O-site N dopant in amorphous InGaZnO (In/Ga/Zn = 1/2/1), q = 0, N bound to Zn (1.87 Å), Ga (1.88 Å) and Ga (1.91 Å) by r2SCAN (remark: a learned potential made the glass) → Bader charge q_Bader of that N -1.16 e
O-site N dopant in amorphous InGaZnO (In/Ga/Zn = 2/1/1), charge 0, with N bonded to Ga at 1.86 Å, Ga at 1.90 Å, Zn at 2.04 Å, In at 2.14 Å by r2SCAN (remark: a learned potential made the glass) → Bader charge q_Bader of that N -1.36 e
nitrogen incorporated in place of oxygen in a low-density amorphous InGaZnO₄ network (mass density 4.75 g/cm³), q = 0, N bound to Ga (1.90 Å), In (2.08 Å) and In (2.13 Å) by r2SCAN (remark: a learned potential made the glass) → Bader charge q_Bader of that N -1.12 e
O-site N dopant in amorphous InGaZnO (In/Ga/Zn = 3/1/2), q = 0, N bound to Ga (1.86 Å), In (2.10 Å) and In (2.22 Å) by r2SCAN (remark: a learned potential made the glass) → Bader charge q_Bader of that N -1.13 e
N on O's site in amorphous In-Ga-Zn oxide (In:Ga:Zn = 1:1:2), charge 0, with N bonded to Ga at 1.92 Å, Zn at 1.98 Å, Zn at 2.00 Å, Zn at 2.12 Å by r2SCAN (remark: a learned potential made the glass) → Bader charge q_Bader of that N -1.26 e
O-site N dopant in amorphous InGaZnO (In/Ga/Zn = 2/1/3), charge 0, with N bonded to Zn at 1.96 Å, Zn at 2.06 Å, In at 2.09 Å, In at 2.19 Å by r2SCAN (remark: a learned potential made the glass) → Bader charge q_Bader of that N -1.24 e
O-site N dopant in amorphous InGaZnO (In/Ga/Zn = 5/1/6), charge 0, with N bonded to In at 2.07 Å, In at 2.15 Å, In at 2.28 Å, In at 2.32 Å by r2SCAN (remark: a learned potential made the glass) → Bader charge q_Bader of that N -1.24 e
O-site N dopant in amorphous InGaZnO (In/Ga/Zn = 4/2/3), charge 0, with N bonded to Zn at 2.00 Å, In at 2.17 Å, In at 2.20 Å, In at 2.36 Å by r2SCAN (remark: a learned potential made the glass) → Bader charge q_Bader of that N -1.19 e
N on O's site in amorphous Ga2O3, charge 0, with N bonded to Ga at 1.85 Å, Ga at 1.91 Å, Ga at 1.93 Å by r2SCAN (remark: a learned potential made the glass) → Bader charge q_Bader of that N -1.17 e
O-site N dopant in amorphous InGaZnO (In/Ga/Zn = 3/2/1), charge 0, with N bonded to Ga at 1.92 Å, Zn at 2.03 Å, In at 2.13 Å by r2SCAN (remark: a learned potential made the glass) → Bader charge q_Bader of that N -1.15 e
O-site N in amorphous In-Zn mixed oxide ([In]:[Zn] = 1:3), q = 0, N bound to Zn (1.99 Å), In (2.13 Å) and In (2.14 Å) by r2SCAN (remark: a learned potential made the glass) → Bader charge q_Bader of that N -1.13 e
O-site N in amorphous In-Zn mixed oxide ([In]:[Zn] = 1:1), Q = 0, N coordination: 3 × In at 2.08, 2.09, 2.19 Å by r2SCAN (remark: a learned potential made the glass) → Bader charge q_Bader of that N -1.15 e
N on O's site in amorphous Ga-Zn oxide (Ga:Zn = 1:5), charge 0, with N bonded to Ga at 1.87 Å, Zn at 1.90 Å, Zn at 1.96 Å by r2SCAN (remark: a learned potential made the glass) → Bader charge q_Bader of that N -1.15 e
O-site N in amorphous In-Ga mixed oxide ([In]:[Ga] = 3:1), q = 0, N bound to Ga (1.90 Å), In (2.14 Å) and In (2.18 Å) by r2SCAN (remark: a learned potential made the glass) → Bader charge q_Bader of that N -1.15 e
O-site N dopant in amorphous InGaZnO (In/Ga/Zn = 10/1/1), charge 0, with N bonded to Ga at 1.87 Å, In at 2.18 Å, In at 2.23 Å, In at 2.35 Å by r2SCAN (remark: a learned potential made the glass) → Bader charge q_Bader of that N -1.27 e
N on O's site in amorphous In-Zn oxide (In:Zn = 1:2), charge 0, with N bonded to Zn at 1.92 Å, Zn at 2.01 Å, Zn at 2.14 Å, In at 2.26 Å by r2SCAN (remark: a learned potential made the glass) → Bader charge q_Bader of that N -1.19 e
O-site N dopant in amorphous InGaZnO (In/Ga/Zn = 2/2/1), q = 0, bond distances in Å: N-Ga 1.90, N-Ga 1.95, N-In 2.17 by r2SCAN (remark: a learned potential made the glass) → Bader charge q_Bader of that N -1.16 e
N_O in a-In₂O₃, Q = 0, N coordination: 3 × In at 2.16, 2.21, 2.24 Å by r2SCAN (remark: a learned potential made the glass) → Bader charge q_Bader of that N -1.13 e
O-site N dopant in amorphous InGaZnO (In/Ga/Zn = 1/4/1), Q = 0, N coordination: 3 × Ga at 1.85, 1.86, 2.00 Å by r2SCAN (remark: a learned potential made the glass) → Bader charge q_Bader of that N -1.14 e
N on O's site in amorphous In-Ga oxide (In:Ga = 1:2), charge 0, with N bonded to Ga at 1.87 Å, In at 2.15 Å, In at 2.22 Å by r2SCAN (remark: a learned potential made the glass) → Bader charge q_Bader of that N -1.13 e
O-site N dopant in amorphous InGaZnO (In/Ga/Zn = 2/1/2), q = 0, N bound to Zn (1.93 Å), In (2.14 Å) and In (2.16 Å) by r2SCAN (remark: a learned potential made the glass) → Bader charge q_Bader of that N -1.18 e
N on O's site in amorphous Ga-Zn oxide (Ga:Zn = 1:2), charge 0, with N bonded to Zn at 1.95 Å, Zn at 1.95 Å, Zn at 2.00 Å, Zn at 2.04 Å by r2SCAN (remark: a learned potential made the glass) → Bader charge q_Bader of that N -1.20 e
O-site N in amorphous In-Ga mixed oxide ([In]:[Ga] = 1:1), q = 0, N bound to Ga (1.84 Å), In (2.10 Å) and In (2.15 Å) by r2SCAN (remark: a learned potential made the glass) → Bader charge q_Bader of that N -1.15 e
O-site N in amorphous In-Zn mixed oxide ([In]:[Zn] = 1:5), charge 0, with N bonded to Zn at 2.06 Å, Zn at 2.08 Å, In at 2.20 Å, In at 2.34 Å by r2SCAN (remark: a learned potential made the glass) → Bader charge q_Bader of that N -1.26 e
N on O's site in amorphous In-Zn oxide (In:Zn = 5:1), charge 0, with N bonded to In at 2.15 Å, In at 2.21 Å, In at 2.23 Å by r2SCAN (remark: a learned potential made the glass) → Bader charge q_Bader of that N -1.14 e
N on O's site in amorphous In-Ga-Zn oxide (In:Ga:Zn = 1:3:2), charge 0, with N bonded to Ga at 1.87 Å, Zn at 1.91 Å, Ga at 1.91 Å by r2SCAN (remark: a learned potential made the glass) → Bader charge q_Bader of that N -1.17 e
N on O's site in amorphous In-Ga oxide (In:Ga = 2:1), charge 0, with N bonded to Ga at 1.94 Å, Ga at 1.97 Å, In at 2.30 Å by r2SCAN (remark: a learned potential made the glass) → Bader charge q_Bader of that N -1.17 e
O-site N in amorphous In-Ga mixed oxide ([In]:[Ga] = 1:5), Q = 0, N coordination: 3 × Ga at 1.84, 1.89, 1.96 Å by r2SCAN (remark: a learned potential made the glass) → Bader charge q_Bader of that N -1.17 e
O-site N dopant in amorphous InGaZnO (In/Ga/Zn = 3/1/1), charge 0, with N bonded to Ga at 1.91 Å, Zn at 2.01 Å, In at 2.27 Å by r2SCAN (remark: a learned potential made the glass) → Bader charge q_Bader of that N -1.18 e